Relaxed structures from a DFT study of an ordered monolayer of the thiol C18H38S (R-SH → RS* + H*, R = octadecyl, H* on a surface anion) on bare rutile GeO2(110)

They can include metastable forms, forms that only their symmetry keeps from distorting, and reference structures, such as a clean host or a free molecule. Many lattices were held, and may come from another functional. Learned potentials proposed many of the starting structures, and made any amorphous part.

A slab (54 C, 32 Ge, 114 H, 64 O and 3 S atoms), relaxed in rev-vdW-DF2 with the first 48 atoms held:
267
Lattice="-9.6114 8.4022 0 -4.6508 -3.3609 0 0 0 54" pbc="T T F"
O -6.474 -0.84 1
O -4.149 0.84 1
O -10.117 4.201 1
O -7.792 5.882 1
Ge -5.311 0 2.066
Ge -2.986 1.681 2.066
Ge -11.28 3.361 2.066
Ge -8.954 5.041 2.066
O -4.167 -1.585 2.162
O -1.841 0.096 2.162
O -6.456 1.584 2.163
O -10.135 1.776 2.162
O -4.131 3.264 2.163
O -7.81 3.457 2.162
O -12.424 4.944 2.163
O -10.099 6.625 2.163
Ge -2.327 -1.681 2.459
Ge -0.002 0 2.459
Ge -8.296 1.68 2.459
Ge -5.97 3.361 2.459
O -6.474 -0.841 3.44
O -4.149 0.84 3.44
O -10.117 4.2 3.44
O -7.792 5.881 3.44
O -2.328 -1.681 4.256
O -0.002 0 4.256
O -8.296 1.68 4.256
O -5.971 3.361 4.256
Ge -6.475 -0.841 5.282
Ge -4.149 0.84 5.282
Ge -10.118 4.201 5.282
Ge -7.792 5.881 5.282
O -4.598 -0.989 5.391
O -2.272 0.692 5.391
O -6.026 0.988 5.39
O -10.566 2.372 5.391
O -3.701 2.668 5.39
O -8.241 4.053 5.391
O -11.995 4.349 5.39
O -9.669 6.029 5.39
Ge -3.49 -2.521 5.512
Ge -1.165 -0.841 5.512
Ge -7.133 2.52 5.512
Ge -4.808 4.201 5.512
O -2.328 -1.681 6.677
O -0.002 -0.001 6.677
O -8.296 1.68 6.677
O -5.971 3.36 6.677
O -6.476 -0.839 7.273
O -4.161 0.854 7.301
O -10.123 4.207 7.28
O -7.797 5.886 7.296
Ge -5.34 -0.018 8.505
Ge -2.964 1.702 8.502
Ge -11.261 3.38 8.499
Ge -8.981 5.028 8.498
Ge -4.663 -3.35 8.629
O -4.191 -1.536 8.567
O -1.882 0.133 8.565
O -6.438 1.544 8.598
O -10.163 1.826 8.577
O -4.101 3.234 8.598
Ge -5.975 3.365 8.621
O -7.85 3.498 8.575
O -12.396 4.907 8.598
O -10.073 6.585 8.595
Ge -2.329 -1.679 8.657
Ge -8.3 1.685 8.672
O -4.146 0.839 9.708
O -7.784 5.869 9.701
O -6.471 -0.853 9.785
O -10.116 4.197 9.796
O -4.692 -3.317 10.504
O -5.988 3.381 10.505
O -2.339 -1.664 10.587
O -8.318 1.712 10.608
Ge -4.171 0.864 11.485
Ge -7.795 5.888 11.48
O -9.622 6.053 11.741
Ge -3.545 -2.526 11.818
O -4.574 -0.916 11.808
Ge -1.145 -0.805 11.816
O -5.995 0.995 11.786
O -10.625 2.388 11.819
Ge -7.102 2.561 11.826
O -3.719 2.638 11.778
O -8.235 4.114 11.828
Ge -4.858 4.185 11.824
O -12.036 4.309 11.762
O -2.361 0.69 11.884
Ge -10.128 4.222 11.899
Ge -6.471 -0.851 12.006
O -4.693 -3.318 12.988
O -5.974 3.369 13.006
O -8.322 1.708 13.068
O -11.929 6.692 13.067
H -11.455 5.973 13.634
H -7.876 1.061 13.71
S -10.34 4.355 14.197
S -6.45 -0.455 14.255
H -8.894 6.311 14.288
H -2.467 0.572 14.393
H -7.964 4.772 14.497
C -8.884 5.317 14.769
H -5.67 2.98 14.97
C -2.213 1.339 15.138
H -4.803 -2.606 15.332
H -3.113 1.545 15.741
C -5.671 -2.448 15.996
S -5.866 2.522 16.235
C -8.981 5.466 16.287
H -1.259 -0.072 16.448
H -11.579 2.756 16.416
H -9.834 1.47 16.462
H -12.745 4.076 16.458
H -5.328 -0.417 16.648
H -9.986 5.837 16.566
H -8.87 4.469 16.752
C -7.908 6.411 16.829
H -3.185 -1.682 16.982
C -5.331 -1.433 17.088
H -7.767 0.306 17.113
C -5.252 3.984 17.163
C -3.977 -1.657 17.76
H -6.128 -1.432 17.855
C -8.569 0.39 17.865
H -6.031 4.229 17.905
H -3.957 -2.649 18.251
H -3.691 0.419 18.275
H -8.223 2.48 18.304
H -3.951 2.786 18.406
H -10.362 3.448 18.422
C -7.83 6.411 18.355
H -11.36 4.893 18.572
H -1.497 -0.733 18.732
H -7.767 5.365 18.716
C -3.657 -0.566 18.783
H -6.089 1.302 18.83
C -8.242 1.516 18.849
H -8.77 6.812 18.783
C -11.285 3.836 18.891
C -2.311 -0.729 19.484
H -4.46 -0.54 19.545
C -6.909 1.327 19.572
H -9.057 1.596 19.596
H -2.108 1.354 20.037
H -11.885 6.683 19.978
H -6.897 0.337 20.069
H -6.678 3.409 20.123
H -4.53 -3.09 20.45
C -11.143 3.764 20.411
C -2.04 0.36 20.523
H -9.009 4.108 20.462
H -4.473 2.293 20.564
C -6.633 2.415 20.611
H -9.974 5.572 20.637
H -11.086 2.701 20.72
H -12.059 4.162 20.889
C -9.92 4.51 20.943
C -0.682 0.229 21.211
H -2.841 0.342 21.287
C -5.286 2.265 21.315
H -7.445 2.413 21.366
H -10.217 7.63 21.679
H -5.173 -1.058 21.81
H -5.228 1.263 21.786
H -5.115 4.338 21.913
H -12.531 6.279 22.176
C -5.081 -2.061 22.273
H -7.523 -0.104 22.296
C -5.033 3.335 22.377
C -9.77 4.427 22.462
H -7.639 4.802 22.515
H -8.627 6.251 22.692
H -9.701 3.363 22.765
C -3.714 -2.184 22.945
H -10.688 4.812 22.944
H -5.875 -2.113 23.042
C -8.557 5.188 22.997
C -3.673 3.204 23.059
H -5.834 3.289 23.142
H -13.231 5.211 23.398
H -3.588 2.198 23.516
H -3.551 -0.117 23.562
H -8.155 1.911 23.673
H -10.91 7.194 23.925
C -3.461 -1.124 24.016
H -5.913 0.814 24.043
C -8.072 0.905 24.129
C -8.406 5.109 24.516
H -6.273 5.48 24.566
C -2.097 -1.253 24.692
H -11.91 3.571 24.738
H -4.257 -1.179 24.784
C -6.711 0.771 24.809
H -8.342 4.048 24.824
H -8.872 0.853 24.894
H -9.322 5.501 24.996
C -7.191 5.87 25.048
H -11.627 6.145 25.156
H -6.631 -0.233 25.272
H -1.921 0.819 25.286
H -6.516 2.841 25.404
H -9.289 8.117 25.682
C -1.842 -0.183 25.754
H -4.292 1.727 25.792
C -6.45 1.839 25.871
C -0.484 -0.313 26.442
H -2.643 -0.224 26.515
C -5.092 1.695 26.556
H -7.254 1.805 26.633
H -9.553 2.799 26.615
C -7.038 5.794 26.567
H -10.536 4.253 26.784
H -6.978 4.735 26.878
H -10.027 7.091 26.919
H -4.95 -1.597 27.01
H -5.023 0.694 27.025
H -7.951 6.193 27.047
C -10.471 3.191 27.096
H -4.887 3.766 27.141
C -4.882 -2.593 27.492
H -7.32 -0.699 27.534
H -12.329 5.695 27.45
C -4.826 2.767 27.612
H -1.041 0.743 28.246
C -13.144 5.685 28.2
C -3.47 2.619 28.298
H -5.631 2.741 28.374
C -10.324 3.118 28.615
H -3.392 -0.629 28.726
H -8.207 3.574 28.676
H -13.085 4.7 28.702
H -3.398 1.611 28.753
H -7.919 1.32 28.913
H -10.223 2.06 28.922
H -9.254 4.981 28.852
H -11.256 3.478 29.09
C -3.296 -1.61 29.229
C -9.144 3.922 29.155
H -10.724 6.758 29.198
H -5.701 0.193 29.267
C -7.853 0.314 29.369
C -11.551 6.708 29.926
H -4.101 -1.642 29.984
C -6.491 0.157 30.041
H -8.653 0.274 30.135
H -6.421 -0.849 30.5
H -11.449 5.761 30.481
H -1.804 -0.869 30.645
H -6.279 2.22 30.643
C -8.991 3.844 30.674
H -6.916 4.447 30.685
H -8.053 5.77 30.94
H -4.023 1.115 30.999
H -8.822 2.791 30.972
C -6.201 1.217 31.103
H -9.94 4.144 31.158
C -7.854 4.715 31.208
C -4.826 1.06 31.753
H -6.987 1.178 31.881
H -4.736 0.086 32.261
H -4.638 1.847 32.501
C -7.651 4.594 32.716
H -7.412 3.556 33.001
H -6.827 5.236 33.067
H -8.561 4.886 33.265

A slab (54 C, 32 Ge, 114 H, 64 O and 3 S atoms), relaxed in rev-vdW-DF2 with the first 48 atoms held:
267
Lattice="-10.6193 0 0 1.3176 -6.7217 0 0 0 54" pbc="T T F"
O -2.831 -5.881 1
O -0.506 -4.201 1
O -8.799 -2.521 1
O -6.474 -0.84 1
Ge -1.668 -5.041 2.066
Ge 0.657 -3.361 2.066
Ge -7.637 -1.68 2.066
Ge -5.311 0 2.066
O -0.524 -6.626 2.162
O -5.138 -5.138 2.163
O -8.818 -4.945 2.162
O -2.813 -3.458 2.163
O -6.492 -3.265 2.162
O -0.488 -1.777 2.163
O -4.167 -1.585 2.162
O -8.781 -0.097 2.163
Ge -6.978 -5.041 2.459
Ge -4.652 -3.361 2.459
Ge -2.327 -1.68 2.459
Ge -0.002 0 2.459
O -2.831 -5.882 3.44
O -0.506 -4.202 3.44
O -8.8 -2.521 3.44
O -6.474 -0.841 3.44
O -6.978 -5.041 4.256
O -4.653 -3.361 4.256
O -2.328 -1.68 4.256
O -0.002 0 4.256
Ge -2.832 -5.882 5.282
Ge -0.506 -4.202 5.282
Ge -8.8 -2.521 5.282
Ge -6.475 -0.841 5.282
O -0.955 -6.03 5.391
O -4.708 -5.734 5.39
O -9.249 -4.35 5.391
O -2.383 -4.053 5.39
O -6.923 -2.669 5.391
O -0.058 -2.373 5.39
O -4.598 -0.989 5.391
O -8.351 -0.692 5.39
Ge -8.141 -5.882 5.512
Ge -5.816 -4.201 5.512
Ge -3.49 -2.521 5.512
Ge -1.165 -0.841 5.512
O -6.978 -5.042 6.677
O -4.653 -3.361 6.677
O -2.328 -1.681 6.677
O -0.002 -0.001 6.677
O -2.835 -5.882 7.287
O -0.498 -4.208 7.294
O -8.802 -2.518 7.27
O -6.468 -0.854 7.298
Ge -3.975 -6.712 8.504
Ge -1.686 -5.059 8.495
Ge -9.933 -3.341 8.5
Ge -7.663 -1.704 8.499
O -0.557 -6.589 8.588
O -5.113 -5.19 8.58
O -8.843 -4.904 8.586
O -2.777 -3.499 8.576
Ge -4.649 -3.371 8.629
O -6.522 -3.234 8.589
O -0.464 -1.822 8.574
O -4.193 -1.544 8.591
O -8.744 -0.135 8.574
Ge -10.616 -0.006 8.629
Ge -6.98 -5.043 8.66
Ge -2.328 -1.681 8.657
O -0.505 -4.202 9.696
O -6.481 -0.849 9.706
O -2.836 -5.873 9.806
O -8.801 -2.513 9.783
O -4.635 -3.391 10.506
O -10.597 -0.021 10.507
O -6.978 -5.051 10.597
O -2.327 -1.685 10.584
Ge -0.485 -4.217 11.473
Ge -6.467 -0.866 11.485
O -0.919 -5.989 11.77
Ge -8.168 -5.913 11.826
O -4.741 -5.808 11.802
O -9.292 -4.355 11.801
Ge -5.773 -4.194 11.825
O -2.296 -4.048 11.842
O -6.907 -2.633 11.815
Ge -3.51 -2.557 11.814
O -0.087 -2.436 11.777
O -4.647 -1.009 11.776
Ge -1.119 -0.829 11.82
Ge -2.831 -5.874 11.899
O -8.274 -0.69 11.87
Ge -8.816 -2.505 12.004
O -4.605 -3.418 12.984
O -10.581 -0.055 12.991
O -6.979 -5.03 13.08
O -2.333 -1.668 13.065
H -2.845 -0.978 13.632
H -7.432 -4.373 13.708
S -2.832 -6.229 14.177
S -8.9 -2.856 14.253
H -1.742 -4.068 14.407
H -7.198 -1.175 14.678
H 0.298 -5.341 14.831
H -8.859 -0.5 14.763
C -1.84 -4.959 15.049
H -4.792 -4.565 15.012
H -5 -2.116 15.015
C -8.223 -1.353 15.046
C -0.491 -5.44 15.595
H -0.537 -6.515 15.842
H -2.503 -4.67 15.883
H -2.69 -2.362 15.892
C -4.86 -2.409 16.064
S -5.302 -4.168 16.206
H -3.452 -0.904 16.538
H -0.151 -3.571 16.632
C -3.484 -2.01 16.577
C -8.203 -1.57 16.561
H -6.602 -0.132 16.621
H -5.616 -1.89 16.664
H -8.595 -4.753 16.793
H -7.71 -2.535 16.778
C -0.139 -4.654 16.861
H -9.239 -1.651 16.939
H -6.782 -6.259 17.312
C -7.455 -0.429 17.259
C -9.414 -5.018 17.489
H -9.355 -6.115 17.634
H -0.943 -4.816 17.608
H -1.104 -1.814 17.86
C -3.169 -2.438 18.009
H -2.994 -3.529 18.056
H -3.68 -6.536 18.331
H -2.189 -0.593 18.534
C -1.961 -1.678 18.551
H -7.051 -4.185 18.73
H -9.38 -3.227 18.702
H -4.047 -2.244 18.655
H -6.508 -1.797 18.657
C -6.91 -0.764 18.652
C -9.206 -4.312 18.833
C -4.489 -6.519 19.091
H -4.876 -5.484 19.081
C -7.824 -4.52 19.449
H -7.731 -0.76 19.394
H 0.637 -4.656 19.545
H -7.646 -5.601 19.606
H -10.164 -1.247 19.764
H -1.221 -3.133 19.977
C -1.532 -2.071 19.961
H -1.963 -5.926 20.112
H -4.84 -1.154 20.479
C -0.396 -1.187 20.472
C -5.216 -0.112 20.463
H -0.728 -0.13 20.453
H -5.495 -3.538 20.583
H -7.881 -2.709 20.633
H -2.399 -1.994 20.647
C -7.635 -3.779 20.773
C -2.772 -5.882 20.87
H -3.149 -4.841 20.85
H -6.018 -0.071 21.226
C -6.221 -3.9 21.339
H -5.981 -4.968 21.503
H -8.363 -4.161 21.516
H -8.58 -0.617 21.635
H -0.272 -5.232 21.95
H 0.464 -2.576 21.894
C 0.095 -1.533 21.875
H -8.486 -6.27 22.332
C -2.194 -6.187 22.252
H -3.12 -0.501 22.268
H -3.874 -2.886 22.429
C -9.424 -0.589 22.355
H -6.261 -2.063 22.483
C -6.014 -3.13 22.643
H -0.756 -1.497 22.583
C -1.096 -5.22 22.692
H -1.494 -4.187 22.687
H -3.014 -6.164 22.997
C -4.593 -3.244 23.194
H -4.351 -4.311 23.363
H -6.731 -3.497 23.404
H -5.652 -6.683 23.482
H -9.245 -4.553 23.814
H -8.507 -1.939 23.775
C -8.897 -0.904 23.752
H -0.128 -6.57 24.083
C -0.535 -5.54 24.078
C -6.49 -6.658 24.208
H -6.884 -5.624 24.18
H -2.235 -2.242 24.29
H -4.613 -1.398 24.323
C 0.542 -4.564 24.547
C -4.378 -2.467 24.492
H -9.737 -0.88 24.475
H 0.128 -3.537 24.551
H -1.366 -5.541 24.812
C -2.961 -2.593 25.05
H -2.729 -3.662 25.221
H -4.025 -6.011 25.339
H -5.101 -2.82 25.253
H -6.874 -1.271 25.63
C -7.27 -0.238 25.605
H -7.622 -3.886 25.676
H -9.105 -5.917 25.934
C -9.522 -4.89 25.934
H -5.263 -4.954 26.034
C -4.866 -5.988 26.062
H -0.605 -1.598 26.161
H -2.977 -0.745 26.177
C -2.749 -1.815 26.348
H -8.108 -0.217 26.33
C -8.454 -3.906 26.409
H -8.877 -2.883 26.415
H 0.264 -4.902 26.665
C -1.337 -1.948 26.916
H -1.11 -3.019 27.087
H -3.48 -2.164 27.104
H -2.404 -5.354 27.227
C -4.339 -6.295 27.461
H -6.008 -3.206 27.529
H -5.264 -0.607 27.485
H -7.469 -5.251 27.794
C -7.896 -4.229 27.795
C -3.254 -5.331 27.938
H -3.645 -4.295 27.912
H -9.609 -0.935 28.021
H -1.37 -0.105 28.046
H -5.183 -6.276 28.178
C -1.131 -1.172 28.216
C -6.837 -3.232 28.265
H -7.271 -2.215 28.265
H -8.728 -4.248 28.526
C -10.335 -1.289 28.78
H -10.096 -2.356 28.957
H -1.856 -1.53 28.974
H -0.808 -4.71 29.128
C -2.745 -5.649 29.344
H -2.355 -6.684 29.364
H -4.397 -2.495 29.368
H -5.818 -4.55 29.653
C -6.267 -3.538 29.65
C -1.66 -4.694 29.837
H -2.046 -3.656 29.825
H -9.062 -6.161 29.891
H -7.975 -0.253 29.896
H -3.597 -5.633 30.052
C -5.224 -2.516 30.104
H -5.674 -1.507 30.081
C -10.133 -0.501 30.074
H -7.093 -3.573 30.389
C -8.715 -0.611 30.632
H -0.239 -0.856 30.831
H -8.464 -1.658 30.872
H -9.801 -4.119 31.033
C -1.154 -5.03 31.24
H -0.789 -6.073 31.251
H -4.197 -3.793 31.547
C -4.664 -2.795 31.497
H -8.589 -0.014 31.549
C -0.048 -4.09 31.716
H -0.404 -3.047 31.753
H -3.902 -2.052 31.784
H -2.002 -4.995 31.949
H -5.463 -2.765 32.257
H 0.312 -4.357 32.722

A slab (54 C, 32 Ge, 114 H, 64 O and 3 S atoms), relaxed in rev-vdW-DF2 with the first 48 atoms held:
267
Lattice="4.6508 3.3609 0 -7.286 10.0826 0 0 0 54" pbc="T T F"
O 0.502 4.201 1
O 2.828 5.882 1
O -3.141 9.242 1
O -0.815 10.923 1
Ge -0.66 3.361 2.066
Ge 1.665 5.041 2.066
Ge -4.303 8.402 2.066
Ge -1.978 10.083 2.066
O 0.484 1.776 2.162
O 2.809 3.457 2.162
O -1.805 4.944 2.163
O 0.52 6.625 2.163
O -3.159 6.818 2.162
O -0.833 8.498 2.162
O -5.448 9.986 2.163
O -3.123 11.666 2.163
Ge 2.324 1.68 2.459
Ge 4.649 3.361 2.459
Ge -1.319 6.722 2.459
Ge 1.006 8.402 2.459
O 0.502 4.2 3.44
O 2.827 5.881 3.44
O -3.141 9.242 3.44
O -0.816 10.922 3.44
O 2.323 1.68 4.256
O 4.649 3.361 4.256
O -1.32 6.722 4.256
O 1.006 8.402 4.256
Ge 0.502 4.2 5.282
Ge 2.827 5.881 5.282
Ge -3.141 9.242 5.282
Ge -0.816 10.922 5.282
O 0.053 2.372 5.391
O 2.378 4.053 5.391
O -1.375 4.349 5.39
O 0.95 6.029 5.39
O -3.59 7.413 5.391
O -1.264 9.094 5.391
O -5.018 9.39 5.39
O -2.693 11.07 5.39
Ge 1.161 0.84 5.512
Ge 3.486 2.52 5.512
Ge -2.482 5.881 5.512
Ge -0.157 7.562 5.512
O 2.323 1.68 6.677
O 4.649 3.36 6.677
O -1.32 6.721 6.677
O 1.006 8.402 6.677
O 0.506 4.192 7.275
O 2.831 5.875 7.293
O -3.139 9.239 7.278
O -0.814 10.919 7.307
Ge -0.638 3.374 8.496
Ge 1.64 5.02 8.492
Ge -4.275 8.418 8.505
Ge -2.004 10.061 8.508
O 0.459 1.815 8.598
O 2.776 3.489 8.598
O -1.769 4.904 8.576
O 0.545 6.577 8.574
O -3.183 6.859 8.589
Ge 1.007 8.398 8.62
O -0.867 8.534 8.588
O -5.414 9.946 8.577
O -3.1 11.619 8.578
Ge -2.635 13.435 8.625
Ge -1.318 6.719 8.673
Ge -4.961 11.755 8.679
O 2.819 5.883 9.692
O -5.474 7.576 9.718
O 0.502 4.199 9.785
O -3.146 9.244 9.795
O 1.01 8.394 10.499
O -2.613 13.4 10.513
O -1.309 6.715 10.6
O -4.95 11.73 10.613
Ge 2.822 5.873 11.47
Ge -0.817 10.922 11.496
O -0.007 2.354 11.739
O 2.395 4.093 11.773
O -1.388 4.301 11.758
Ge -2.521 5.849 11.813
O 1.002 6.022 11.79
O -3.64 7.407 11.782
Ge -0.101 7.583 11.83
O -1.237 9.138 11.785
Ge -6.175 10.882 11.837
O -2.645 11.057 11.835
Ge -3.759 12.622 11.836
Ge 0.495 4.189 11.892
O -5.024 9.332 11.893
Ge -3.132 9.229 11.976
O 4.624 3.373 13.026
O -3.631 5.04 13.007
O -1.303 6.695 13.055
O -4.968 11.743 13.064
H 1.861 2.284 13.723
H -1.769 7.369 13.676
H -1.763 3.918 14.014
S 0.647 4.068 14.18
S -2.76 9.089 14.259
H -4.656 7.598 14.65
H -1.06 2.397 14.667
C -1.02 3.5 14.708
H -5.089 9.332 14.82
C -4.329 8.571 15.056
H 3.771 2.762 15.367
H 1.275 7.997 15.722
C -1.339 4.021 16.108
H -0.996 5.07 16.186
H 1.421 6.311 16.224
S -4.269 12.115 16.227
C -2.838 3.966 16.419
H 1.801 4.087 16.631
C -4.105 8.491 16.574
H -3.54 7.573 16.826
H -0.776 3.444 16.864
H -3.484 9.348 16.893
H -6.008 9.41 16.93
H -1.4 11.017 17.068
C 2.392 3.401 17.26
C -5.44 8.544 17.319
H -0.442 8.585 17.631
H 3.24 3.965 17.686
H 0.741 2.176 17.919
C -3.115 4.363 17.866
H -0.448 6.849 17.984
H -2.643 5.345 18.073
C 0.056 7.804 18.239
C 1.526 2.814 18.371
H -2.614 3.639 18.541
H 0.294 4.582 18.583
C -5.336 8.692 18.84
H -2.546 13.124 18.945
H 2.137 2.146 19.006
H -4.681 9.555 19.078
C 0.868 3.892 19.232
H -4.849 7.804 19.286
H -2.705 11.396 19.26
C -2.064 12.275 19.468
H -2.056 9.074 19.591
H 1.649 4.511 19.716
C -0.126 8.099 19.726
H -0.812 2.661 19.814
H -2.146 7.344 19.961
H 0.438 9.02 19.981
C -1.573 8.268 20.18
C -0.058 3.313 20.3
H 0.346 7.287 20.313
H -1.365 5.029 20.431
H 3.35 3.581 20.887
H 0.522 2.656 20.977
C -2.078 12.568 20.969
C -0.772 4.389 21.115
H -6.089 10.088 21.178
H -4.129 11.952 21.287
C 3.791 2.758 21.482
H -1.631 11.725 21.529
H -0.018 5.058 21.577
H -3.559 9.636 21.573
H 2.208 6.528 21.75
C -1.668 8.592 21.671
H -1.053 9.49 21.881
H -3.703 7.926 22.005
C -1.685 3.835 22.207
C -3.088 8.833 22.174
H -2.998 5.549 22.311
H -1.208 7.769 22.252
H 1.82 4.18 22.787
H -1.093 3.2 22.896
C 3.699 3.121 22.964
C -2.386 4.935 23.001
H -0.334 0.659 23.159
H 1.65 2.48 23.249
C 2.263 3.388 23.422
H -1.622 5.621 23.421
H -5.02 10.269 23.557
H -3.147 12.395 23.578
H 0.61 7.102 23.727
C -3.136 9.211 23.655
H -2.51 10.112 23.818
H -5.169 8.571 24.026
C 1.385 7.78 24.137
C -4.549 9.478 24.172
H 0.086 9.508 24.233
H -2.671 8.404 24.254
H 0.246 4.815 24.696
H -2.654 3.804 24.826
C 2.148 3.8 24.889
C -3.938 5.545 24.921
H 2.744 4.72 25.056
H 0.114 3.121 25.191
C 0.708 4.045 25.343
H -3.159 6.235 25.303
H 0.798 0.846 25.512
H 2.608 3.023 25.529
C -4.597 9.888 25.644
H -0.923 7.733 25.718
H -3.979 10.797 25.792
H -6.626 9.236 26.001
C -0.139 8.421 26.092
C -6.017 10.151 26.144
H -1.435 10.151 26.184
H -4.128 9.096 26.261
H -1.314 5.471 26.631
C 0.601 4.478 26.805
H 0.49 7.822 26.779
C -0.795 9.562 26.869
H 1.185 5.408 26.952
H -1.421 3.777 27.128
H -4.66 6.898 27.224
C -0.836 4.707 27.274
H -0.711 1.507 27.426
H 1.08 3.716 27.45
C -6.095 10.578 27.609
H -2.406 8.389 27.709
H 1.791 1.416 27.757
H 3.815 3.179 27.928
C -0.243 0.742 28.076
C -1.622 9.089 28.061
H -5.627 9.802 28.245
H -2.934 10.807 28.158
H -2.865 6.112 28.569
C -0.939 5.142 28.737
H -0.977 8.502 28.743
C -2.277 10.229 28.838
H -0.368 6.081 28.88
H -2.95 4.413 29.053
C -2.378 5.35 29.208
H -1.496 10.938 29.18
H 2.411 5.581 29.303
H -0.447 4.387 29.381
C -0.36 1.181 29.535
H 0.244 2.097 29.693
H -3.855 9.03 29.696
H 2.247 3.894 29.795
C 2.847 4.809 29.964
C -3.087 9.75 30.041
H -4.409 11.461 30.128
H 0.083 0.407 30.19
H -4.446 6.676 30.517
C -2.491 5.771 30.673
H -2.425 9.183 30.724
H -1.955 6.728 30.823
C -3.767 10.877 30.816
H 0.177 8.329 30.974
C -3.938 5.922 31.146
H -2.999 11.581 31.192
H -1.975 5.027 31.309
C 2.716 5.243 31.422
H -1.339 2.789 31.621
H -5.357 9.646 31.61
H 1.669 5.465 31.687
C -4.609 10.372 31.987
H 1.332 1.981 32.055
H 3.076 4.455 32.104
C -4.055 6.316 32.617
H -3.964 9.804 32.685
H -3.538 7.27 32.812
C -5.329 11.48 32.755
H -0.456 9.798 32.923
H 2.705 2.103 33.16
H -3.601 5.552 33.268
H -6.961 10.248 33.505
C 1.092 0.857 33.892
H 0.574 1.663 34.432
H -5.586 10.381 34.622
